Computed values

formula	symmetry	system	method	lattice constant a [Å]	lattice constant c [Å]	density [g/cm³]	mean distance to the nearest neighbour [Å]	shortest distance from Zn to its first shell of neighbours [Å]	longest distance from Zn to its first shell of neighbours [Å]	observed
hcp Zn	P63/mmc	at 8 GPa	DFT (PBEsol)	2.564	4.623	8.251	2.564	2.564	2.745	Zn (P63/mmc) at ambient pressure: a = 2.665, c = 4.947 Å (293 K), density 7.133 g/cm³ (at STP)